According to GGA-PBE, Cu2InGaO4 (P-3m1) (at 9 GPa) has a calculated band-gap energy of 0.67 eV.
At the DFT-LDA level, tetragonal WO3 (P4/ncc) (pressure: 4 GPa) shows a calculated band-gap energy of 1.10 eV. In the lab, WO3 (phase not stated) at ambient pressure shows a band gap of 2.6 eV (direct).
According to SevenNet-0 (machine-learned potential), FeNiTe2 (P-3m1) (ε_biax = -1.2% in the (11-20) plane) has a cell volume per atom of 18.0 A^3/atom.
At the AM05 level, Al2PAs (P-4m2) shows a calculated direct gap Eg,dir of 1.404 eV.